Computed values

Q: What does rev-vdW-DF2 give for the elementary step SiI₃CH₃* → CH₃* + SiI₃* over Si/Ti-terminated C54-TiSi₂(131) with lattice axes ordered a < b < c (remark: this method missed its lab check; an adsorbate has partly split; it probably has a faster way to split; only an estimate, as no saddle converged)?
A: The energy barrier for the surface reaction from the adsorbed initial state is 0.63 eV.

Q: What does r²SCAN give for an O atom (bonded to 1 In and 3 Zn; 2.56 Å from the defect) at interstitial H (charge -1; as H on metal; nearest metals Zn at 1.6 Å, In at 1.9 Å, Zn at 2.2 Å, Zn at 3.1 Å and In at 3.2 Å) in amorphous indium zinc oxide with an atomic In:Zn ratio of 1:5 (remark: not checked against measurements; a learned potential made the glass; usually not the lowest form at this charge; includes a lasting rearrangement of the glass; without the cell's charged background, about 0.2 eV higher per unit of positive charge; with the core hole its sign may differ)?
A: The initial-state chemical shift of the O 1s binding energy from its mean in the defect-free film is -0.06 eV and the initial-state oxygen 1s core-electron binding energy minus that of the same atom without the defect is -0.05 eV.

Task: estimate the HSE06 ΔSCF on r²SCAN+rVV10 geometries result for a surface O atom (bonded to H and 3 Al; 0.1 Å below the adsorbate-free surface's top heavy atom) beside the adsorbed product of the step H2 → H* + H* (H2 dissociates at a bond to H) on bare α-Al2O3(0001) (coverage 0.73 per nm²) (remark: the product may have lower forms).
Answer: E_B(O 1s) (adsorbate-free surface E_vac = 0, calibrated to one experimental line) 537.74 eV and ΔE_B(O 1s) relative to the substrate line 2.51 eV

Task: estimate the r²SCAN on HSE06 geometries result for the aluminum-gallium pair (Al_Si–Ga_Si) in low quartz (silica) (charge -1, spin 1/2, about C1 symmetry, nucleus: Si with 4 O at 1.58 to 1.62 Å, 3.4 Å from the atom with the most spin).
Answer: net unpaired spin inside the atomic Voronoi polyhedron 0.000 electrons

Q: What does r²SCAN give for Si on Hf's site near the interface of HfO2 on Si(001) (3.6 Å into the amorphous HfO2 from interface 1, the upper (001) face of Si against HfO2, at a site bonded to 8 O) (remark: one site in one model; shallow levels aren't counted; includes a wider rearrangement of the stack)?
A: The Fermi-level-independent charge state within the band gap of Si is 0.00 e.

Task: estimate the r²SCAN result for MgAl2O4 (Fd-3m) (spinel structure, in tension along [100], other stresses relaxed).
Answer: transverse strain perpendicular to the loading direction and to [010] at 1% tensile strain -0.4 %, transverse strain perpendicular to the loading direction and to [010] at 2.5% tensile strain -0.9 %, transverse strain perpendicular to the loading direction and to [010] at 5% tensile strain -1.7 %, transverse strain perpendicular to the loading direction and to [010] at 7.5% tensile strain -2.4 %, transverse strain perpendicular to the loading direction and to [010] at 10% tensile strain -3.0 % and transverse strain perpendicular to the loading direction and to [010] at 12.5% tensile strain -3.6 %

Q: What does r²SCAN on r²SCAN+rVV10 geometries give for a surface O atom (bonded to 3 Hf; 3.2 Å below the adsorbate-free surface's top heavy atom; one of 3 alike) beside intact adsorbed HfCp(NMe2)3 on fluorinated m-HfO₂(1̄11) at a coverage of 18.3 F atoms nm⁻² (surface concentration Γ = 0.76 nm⁻²) (remark: the surface is metastable, as it has a lower form; a bond of the surface opens)?
A: The O Bader charge (ground state) is -1.29 e, the net Bader charge of the core-ionized oxygen atom, core-hole charge included is -0.78 e and the peak-to-peak variation of the initial-state oxygen 1s shift among like atoms is 0.26 eV.

Task: estimate the optB88-vdW//rev-vdW-DF2 result for atomic N adlayer on Rh(100) (supercell area of 1.16 nm²).
Answer: average formation energy per adsorbate with respect to N₂ gas, 0.9 adsorbates/nm² -0.50 eV, average formation energy per adsorbate with respect to N₂ gas, 3.4 adsorbates/nm² -0.50 eV, average formation energy per adsorbate with respect to N₂ gas, 5.2 adsorbates/nm² -0.47 eV, average formation energy per adsorbate with respect to N₂ gas, 6.9 adsorbates/nm² -0.47 eV and average formation energy per adsorbate with respect to N₂ gas, 7.7 adsorbates/nm² -0.31 eV

Q: What does PBEsol give for (Ga, F) co-substituted perovskite SrZrO₃ (1 Ga on Zr sites and 1 F on O sites per 8 formula units) (lowest-energy config. found, stress = 0, SG P1, pseudocubic a ≤ b ≤ c) (remark: not checked against measurements)?
A: The unit-cell dimension a is 4.062 Å, the lattice parameter b is 4.064 Å, the cell length c is 4.087 Å, the V per formula unit is 67.47 Å³, the mean interoctahedral B–X–B bond angle is 156.0 ° and the largest departure of a unit-cell angle from 90° is 0.4 °.

Q: What does RPBE//rev-vdW-DF2 give for CH₃CC/HfN(100) with mixed Hf/N termination (remark: the same calculation in rev-vdW-DF2 missed its lab check)?
A: The formation energy referenced to gas-phase CH₄ and H₂ is 4.19 eV.

Q: What does PBE0-D4//rev-vdW-DF2 give for the sublimation 1/2 Al2(CH2SiMe3)4(OiPr)2(s) → AlC11H29OSi2(g) (CH2SiMe3 has SMILES C[Si](C)(C)[CH2-]) (molecular crystal, space group P-1, 2 formula units per primitive cell, hypothetical packing copied from the In analogue) (remark: the same calculation in rev-vdW-DF2 missed its lab check on differences between like compounds)?
A: The electronic energy change on sublimation (no vibrational terms) is 189.9 kJ mol⁻¹ and the ΔH_sub(298 K) estimated as ΔE_static − 2RT is 184.9 kJ mol⁻¹.

Task: estimate the LAK ΔSCF on r²SCAN geometries result for a Zn atom (with a share of the trapped electrons; neighbours O at 1.93, 2.03 and 2.35 Å; nearest metal Zn at 2.45 Å; 1.66 Å from the defect) at an O vacancy holding one H (charge -1; as H on metal; the missing O was bonded to 1 Ga and 3 Zn; nearest metals Zn at 1.7 Å, Ga at 1.9 Å, Zn at 1.9 Å, Zn at 2.0 Å and Zn at 3.5 Å) in amorphous gallium zinc oxide with an atomic Ga:Zn ratio of 1:2 (remark: not checked against measurements; a learned potential made the glass; it may ionize in a larger cell; metals trap two of the electrons, and in HSE06 such forms are almost never as stable as charge +1; without the cell's charged background, about 0.2 eV higher per unit of positive charge).
Answer: ΔBE(Zn 2p) relative to the Zn mean in the defect-free film -0.47 eV

Task: estimate the HSE06 result for an Al vacancy in the interfacial region of pseudomorphic Al₀.₅Ga₀.₅N on GaN(0001) (Ga-polar (0001) GaN/Al₀.₅Ga₀.₅N interface 1, 4.1 Å into the Al₀.₅Ga₀.₅N, site with 4 N bonds) (remark: one site in one model; this method missed its lab check).
Answer: defect transition level above the valence band of GaN for charge -1 → -2, without lattice relaxation after the transition 2.42 eV, lattice relaxation energy following the vertical -1 → -2 transition 0.61 eV, defect transition level above the valence band of GaN for charge -2 → -1, without lattice relaxation after the transition 1.24 eV, lattice relaxation energy following the vertical -2 → -1 transition 0.57 eV and ΔQ (-1/-2) 1.5 amu^½ Å

Task: estimate the PBEsol + Kubo-Greenwood result for randomly distributed substitutional Mg on Al sites in cubic IrAl (No. 221) (25.0 defects per 100 lattice sites, i.e. 50% of the Al sublattice, static lattice, directionally averaged) (remark: unreliable and perhaps mostly an artifact, as the method gives even the perfect crystal a sizable resistivity; spin-orbit coupling, which is left out, would probably raise it).
Answer: electrical resistivity in the T → 0 limit 5.8 μΩ-cm and residual resistivity per unit defect concentration 0.23 μΩ cm per % of sites

Q: What does LAK with a full core hole on r²SCAN geometries give for an O atom (neighbours In at 2.12 Å (which has 6 O), In at 2.15 Å (3 O), In at 2.19 Å (6 O); 3.67 Å from the defect) at an O vacancy (charge 0; the missing O was bonded to 4 In; nearest metals In at 1.8 Å, In at 2.1 Å, In at 2.3 Å, In at 2.7 Å and Ga at 3.7 Å) in amorphous indium gallium oxide with an atomic In:Ga ratio of 2:1 (spectrum broadened by 1 eV, photon energies calibrated using the experimental ZnO peak) (remark: such values missed their lab check; a learned potential made the glass)?
A: The O K-edge XANES onset energy at σ = 0.25 Mb is 530.89 eV, the centre of gravity of the oxygen K-edge X-ray absorption spectrum over 528–548 eV is 538.13 eV, the O K-edge XAS peak position (1st of 3 peaks) is 532.5 eV, the photon energy of O K-edge absorption peak 2 of 3 is 537.7 eV and the energy of the 3rd of 3 peaks in the O K-edge XAS spectrum is 543.8 eV.

Task: estimate the ωB97M-V//ωB97X-D3(BJ) result for the gas-phase dissociation Cr(C2Me2)(CO)4⁻ → Cr(C2Me2)(CO)3⁻ + CO (C2Me2: 2-butyne) (remark: not checked against measurements; the double hybrid and the other functionals disagree).
Answer: 0 K dissociation energy 0.78 eV

Task: estimate the r²SCAN result for zinc substituting for yttrium in C-type yttrium oxide (Y site with 6 O ligands, mean bond length 2.28 Å, net spin moment 2 μB when the charge is +1 and 1 μB when it is 0) (remark: the same atoms are lower as another defect; the host also self-traps holes; from an extrapolated curve; such barriers missed their lab check, and real ones can be far lower).
Answer: classical hole-capture energy barrier from the crossing of the configuration-coordinate curves, initial charge 0 0.07 eV and nonradiative hole capture barrier in the Marcus approximation, charge state 0 before capture 0.07 eV

Q: What does HSE06 give for the beryllium-carbon pair (Be_B–C_N) in h-boron nitride (No. 194) (at the measured lattice, charge +1, spin 1/2, about Cs symmetry, nucleus: Be with 3 N at 1.67 to 1.88 Å and 1 C at 1.75 Å, part of the defect, 1.67 Å from the atom with the most spin)?
A: The ⁹Be hyperfine tensor principal value of least absolute size is 3.42 MHz, the principal hyperfine value of Be-9, middle in magnitude is 3.74 MHz and the largest-magnitude principal ⁹Be hyperfine value is 4.95 MHz.

Task: estimate the PBEsol on r²SCAN geometries result for interstitial chromium in hexagonal zirconium (No. 194).
Answer: Cr site moment, m(Cr) 0 μ_B

Task: estimate the RPBE on r²SCAN geometries result for the recoil ejection of N from the surface of N/Mo(110) at a coverage of 4.8 atoms/nm² (topmost N, bonded to 3 Mo atoms of the slab, initial velocity along the outward normal, 0.84 nm² supercell, T = 0 K) (remark: the same calculation in r2SCAN missed its lab check on differences between elements' cohesive energies).
Answer: energy to remove a neutral N atom to infinity without relaxation 6.90 eV

Task: estimate the ωB97M-V/SMD//B3LYP-D4 result for the H₃O⁺-assisted aqueous reaction of HF with the low-k SiOCH model cluster Si(CH₃)F₂-OSiH₃ that breaks the Si–O bond (3 extra explicit H2O, [preassociated etchant] = 1 M, associative mechanism) (remark: this method missed its lab check).
Answer: G_rel of the reactant complex (RC) at 25 °C, with the infinitely separated reactants set to zero 40.2 kJ mol⁻¹, ΔG_TS1 referenced to the separate reactants (Si–F bond making and H transfer, T = 25 °C) 63.3 kJ mol⁻¹, Gibbs free energy at 25 °C of adduct intermediate Int1 referenced to the infinitely separated reactants 58.3 kJ mol⁻¹, ΔG(TS2, 2 H transfers) vs. separated reactants at 25 °C 59.6 kJ mol⁻¹, second-intermediate free energy referenced to the free reactants (adduct, 25 °C) 46.6 kJ mol⁻¹ and relative Gibbs energy of TS3 (Si-O scission, 25 °C, separated reactants = 0) 53.7 kJ mol⁻¹

Task: estimate the ωB97X-D3(BJ) result for the protolytic elimination of H₂ from GeH₄ + CH₃CH(CH₃)OH to form GeH₃OCH(CH₃)₂ in the gas phase.
Answer: new Ge–O bond length in the first product 1.78 Å, Mayer bond order (MBO) of the newly formed Ge–O bond in the first product 0.99, Hirshfeld charge q(Ge) in the first product 0.37 e, length of the hydrogen–hydrogen bond formed in the second reaction product 0.76 Å and Mayer bond index for the second product's new H-H bond 1.00

Task: estimate the HISS result for W-for-Ga substitution with extra H near the interface of a-SiO₂ capping a-InGaZnO₄ (model 2) (1.8 angstroms inside the InGaZnO₄ (amorphous) from interface 1) (remark: one site in one model; includes a wider rearrangement of the stack; an unsure charge correction; the passivant doesn't stay bonded at the defect; not checked against measurements).
Answer: passivation reaction energy at the midgap Fermi level of amorphous InGaZnO₄, chemical potential set by H₂ molecules (negative if exothermic) -1.62 eV

Task: estimate the RPBE result for interstitial B at the coincidence interface of B20 CoSi(001) with Ta-terminated WC-type TaN(0001) (Γ = 1/1.54 atoms/nm², 8:21 interface supercell, twisted by 0°, TaN lattice strained -0.5% and -1.5%) (remark: the same calculation in r2SCAN missed its lab check; an idealized interface, with no sites tried inside the TaN; the interface was relaxed in a higher electronic state; the host has moments that may be an artifact; the conductor would break within itself first).
Answer: Rice-Wang ΔW_sep per solute, solute retained on the cleaved CoSi surface (< 0 embrittling) 0.80 eV